Simulation summary

We ran DFT-r2SCAN on CaRu$_2$B$_2$C [#139] and found that its mass per unit volume is 6.07 g/cm^3, its energy of cohesion is 5.94 eV atom⁻¹ and its density of states at the Fermi level is 0.586 per eV per atom. When SrCu3Sn4O12 [Im-3] is calculated with harmonic phonons (r2SCAN+U, with PBEsol+U's Born charges), the softest zone-centre optic mode frequency (r²SCAN+U, negative when imaginary) is 117 cm-1, the ω$_{max}$(Γ) (r2SCAN+U, no LO-TO splitting) is 682 cm-1, the minimum phonon frequency over cell-doubling q-points calculated with r2SCAN+U (negative values indicate imaginary modes) is 95 cm-1, the imaginary soft-mode frequency from r2SCAN with a Hubbard U correction (most negative value, 0 if none) is 0 cm-1, the maximum phonon frequency ω$_{max}$ calculated with r²SCAN+U is 703 cm-1 and the average phonon frequency (r2SCAN+U) is 350 cm-1. We ran DFT-r2SCAN on Hf$_2$Ni$_3$Al$_5$ [#225] and found that its net magnetization is 0.0 μ_B/atom. We ran r2SCAN+rVV10 on Cu$_2$CdGeTeS$_3$ (010) [#8] and found that its E$_{surf}$ is 0.6 J m⁻². When the (102) surface of Zn8GaSi7Sb16 [I-4] is calculated with DFT-r2SCAN, the E$_{surf}$ is 0.6 J m⁻². We ran DFT-r2SCAN on Ru$_2$Si (013) [#62] and found that its E$_{surf}$ is 2.3 J m⁻². When K$_3$Tl(TeO$_3$)$_2$ [#143] is calculated with r2SCAN+rVV10, the atomic volume is 20 Å^3/atom. We ran DFT-r2SCAN on Ti$_5$Si$_3$C [#193] and found that its mass per unit volume is 4.50 g/cm^3, its energy of cohesion is 5.88 eV atom⁻¹ and its density of states at the Fermi level is 0.566 per eV per atom. We ran DFT-r2SCAN on ZrTa$_3$C [#62] and found that its atomic volume is 16 Å^3/atom. When Mn$_2$Cr$_3$O$_{12}$ [#14] is calculated with r2SCAN+U, the net magnetization is 0.0 μ_B/atom. We ran r2SCAN+rVV10 on AgCu$_8$Hg$_4$Si$_3$Te$_8$Se$_8$ [#5] and found that its E$_f$ is -0.2 eV atom⁻¹. When KAu$_2$Cd$_4$ [#136] is calculated with DFT-PBEsol, the G is 19 GPa and the E-modulus is 51 GPa. When sodium hexafluoroantimonate (100) [#225] is calculated with r2SCAN+rVV10, the semilocal EA is 4.26 eV and the depth of the valence band maximum below the vacuum level in semilocal DFT is 10.51 eV. We ran DFT-r2SCAN on ScPd$_6$Cu (111) [#225] and found that its E$_{surf}$ is 1.4 J m⁻². When TaNi$_3$Ir$_4$ [#139] is calculated with DFT-r2SCAN, the compression modulus is 282 GPa. When Mg$_5$ZnO$_6$ [#12] is calculated with DFT-HSE06, the calculated band gap E$_g$ is 5.5 eV. When K$_5$AuCl$_4$ [#12] is calculated with r2SCAN+rVV10, the net magnetization is 0.0 μ_B/atom. Experimentally, ZnV2O4 (Fd-3m) has a density of 5.17 g/cm³ (spinel, X-ray density). When cubic spinel ZnV$_2$O$_4$ is calculated with DFT-r2SCAN, the mass per unit volume is 5.26 g/cm^3, the energy relative to competing phases is -38 meV/atom and the energy of cohesion is 5.57 eV atom⁻¹. When NiAgSn$_2$ (0001) [#164] (non-spin-polarized) is calculated with DFT-r2SCAN, the WF is 4.0 eV. We ran DFT-r2SCAN on ScHf$_3$Zr$_2$ (20$\bar{2}$1) [#189] and found that its E$_{surf}$ is 2.0 J m⁻². When Ti$_6$GaGe (0001) [#187] (slab: large) is calculated with RPBE, the CO adsorption energy (RPBE) is -2.353 eV. We ran DFT-r2SCAN on Y$_2$Co$_2$O$_7$ [#227] and found that its compression modulus is 210 GPa. When Zr31TiN32 [Pm-3m] is calculated with DFT-PBEsol, the E$_f$ is -1.9 eV atom⁻¹. When La$_3$Ru$_2$Sn$_3$ [#12] is calculated with DFT-r2SCAN, the atomic volume is 26 Å^3/atom.